First-principles data

(010)-oriented monoclinic AlB$_3$Cr surface [Cm], d$_{slab}$ = 8.8 Å by PBE (remark: doubtful) -> near-Fermi-level density of states (DOS, window half-width ≈ 0.2 eV) 0.403 states/eV per atom
SrSi2 [R-3m], (11-20) surface, 9.7 Å film by PW91 -> near-Fermi-level density of states (DOS, window half-width ≈ 0.2 eV) 0.504 states/eV per atom
CrB-type CaSi [Cmcm] by PBE -> near-Fermi-level density of states (DOS, window half-width ≈ 0.2 eV) 0.451 states/eV per atom
CMo, (10$\bar{1}$0) slab, roughly 10 Å in thickness, outermost C sites occupied by P by LDA -> near-Fermi-level density of states (DOS, window half-width ≈ 0.2 eV) 0.537 states/eV per atom
(010)-oriented orthorhombic Ge$_2$NiPd surface [Pmc2$_1$], d$_{slab}$ = 18.0 Å by PBEsol -> near-Fermi-level density of states (DOS, window half-width ≈ 0.2 eV) 0.416 states/eV per atom
(010)-oriented monoclinic HfSi$_2$Ti surface [P2$_1$/m], d$_{slab}$ = 3.7 Å by PBE -> near-Fermi-level density of states (DOS, window half-width ≈ 0.2 eV) 0.729 states/eV per atom
TiSnS4 [C2/m] by LDA -> near-Fermi-level density of states (DOS, window half-width ≈ 0.2 eV) 0.198 states/eV per atom
BaNbMnAs2 [I-4m2], (100) surface, 8.0 Å film by PBE (remark: doubtful) -> near-Fermi-level density of states (DOS, window half-width ≈ 0.2 eV) 0.410 states/eV per atom, spin polarisation in the vicinity of the Fermi level -58.98 %
(0001)-oriented rhombohedral Mo$_2$OP$_2$ surface [R$\bar{3}$m], d$_{slab}$ = 18.6 Å by r2SCAN -> near-Fermi-level density of states (DOS, window half-width ≈ 0.2 eV) 0.721 states/eV per atom
monoclinic NbS$_2$Se$_2$Ta [C2/m] by PBE -> near-Fermi-level density of states (DOS, window half-width ≈ 0.2 eV) 0.505 states/eV per atom
Si$_2$Ti, (100) slab, slab thickness of about 7 Å by PBEsol -> near-Fermi-level density of states (DOS, window half-width ≈ 0.2 eV) 0.636 states/eV per atom
monoclinic Mo$_5$W$_2$ [C2/m] by PBE -> near-Fermi-level density of states (DOS, window half-width ≈ 0.2 eV) 0.565 states/eV per atom
(101)-oriented C16 NiZr$_2$ surface, d$_{slab}$ = 6.1 Å by r2SCAN -> near-Fermi-level density of states (DOS, window half-width ≈ 0.2 eV) 1.109 states/eV per atom
HfTe2 [P-3m1], sheet, 5 layers by PBE+D3(BJ) -> near-Fermi-level density of states (DOS, window half-width ≈ 0.2 eV) 0.287 states/eV per atom
(111)-oriented Ni surface, d$_{slab}$ = 10.0 Å by PBEsol -> near-Fermi-level density of states (DOS, window half-width ≈ 0.2 eV) 1.732 states/eV per atom, spin polarisation in the vicinity of the Fermi level -80.95 %, highest spin magnetic moment among all atomic sites 0.694 μ_B
(010)-oriented orthorhombic B$_2$NbTi surface [Amm2], d$_{slab}$ = 8.2 Å by r2SCAN -> near-Fermi-level density of states (DOS, window half-width ≈ 0.2 eV) 0.657 states/eV per atom
orthorhombic C$_2$TiZr [Pmmn] by r2SCAN -> near-Fermi-level density of states (DOS, window half-width ≈ 0.2 eV) 0.131 states/eV per atom
(001)-oriented CrB-type ScSi surface [Cmcm], d$_{slab}$ = 7.3 Å by PBEsol -> near-Fermi-level density of states (DOS, window half-width ≈ 0.2 eV) 0.652 states/eV per atom
monoclinic MnPSe$_3$ [C2/m], ultrathin sheet, 2 ML by LDA -> near-Fermi-level density of states (DOS, window half-width ≈ 0.2 eV) 0.365 states/eV per atom, spin polarisation in the vicinity of the Fermi level 43.43 %, highest spin magnetic moment among all atomic sites 4.436 μ_B
(001)-oriented tetragonal N$_5$Ta$_4$ surface [I4/m], d$_{slab}$ = 8.6 Å by PBE -> near-Fermi-level density of states (DOS, window half-width ≈ 0.2 eV) 0.350 states/eV per atom
(110)-oriented B2 AlRu surface [Pm$\bar{3}$m], d$_{slab}$ = 8.5 Å by LDA -> near-Fermi-level density of states (DOS, window half-width ≈ 0.2 eV) 0.879 states/eV per atom
(100)-oriented monoclinic Au$_5$Pt surface [C2/m], d$_{slab}$ = 7.1 Å by PBE -> near-Fermi-level density of states (DOS, window half-width ≈ 0.2 eV) 0.443 states/eV per atom
rhombohedral AsHg$_2$I [R3m], ultrathin sheet, 1L nanosheet by r2SCAN+D4 -> near-Fermi-level density of states (DOS, window half-width ≈ 0.2 eV) 0.044 states/eV per atom
BCSc, (11$\bar{2}$0) slab, roughly 7 Å in thickness, outermost Sc sites occupied by Y by PBEsol -> near-Fermi-level density of states (DOS, window half-width ≈ 0.2 eV) 0.367 states/eV per atom